Computed values

Within DFT (PBE), a substitutional rhenium impurity at the tungsten site (ReW) (next to 6 Ge and 4 Si) in WSiGe (Pmmn, #59) (1 in 8) is found to have a density of states within about 0.4 eV of the Fermi level of 0.215 states/eV per atom.

The (1 0 0) facet of scandium indium nitride Sc3In2N5 (C2/m, #12) (9.3 Å film) was studied in DFT (PBEsol), where its ionization energy equals 3.7 eV.

A substitutional bismuth impurity at the selenium site (BiSe) (next to 2 Ti and 1 Zr) in zirconium titanium selenide ZrTiSe4 (P2/m, #10) (under -1.5% of biaxial strain in the (100) plane, 25% Bi) was studied in PBE+D3(BJ), where its lattice constant a equals 6.408 Å, its lattice constant b equals 3.559 Å, its lattice constant c equals 6.171 Å, its mean distance from the doped site to its 3 nearest neighbours equals 3.000 Å and its change in volume per atom equals 7.311 %.

Within r2SCAN+SOC, the (11-20) facet of AgAl intermetallic (R-3m, #166) (4.4 Å film) is found to have a work function of 4.5 eV.

Cs2FCl (R-3m) (under -1.2% of biaxial strain in the (0001) plane (on the ordered crystal's own axes)) was studied in HSE06@PBE, where its calculated widest gap near the Fermi level equals 6.539 eV and its calculated gap between filled and empty levels equals 6.539 eV.

SnSi2CGe2 (I-4m2, #119) was studied in DFT (PBEsol), where its volume equals 19 Å³ per atom.

Within DFT (PBE), the (100) surface of NbMoSi4 (Cmmm) (6.9 Å film) is found to have a surface energy of 2.0 J/m².

Within DFT (PBE), the (0 0 1) facet of TaNb2 intermetallic (Fmmm, #69) (7.0 Å film) is found to have a mean distance to the nearest neighbour of 2.810 Å, a distance between the film's outermost nuclei of 4.543 Å and a shortest distance between two atoms of 2.810 Å.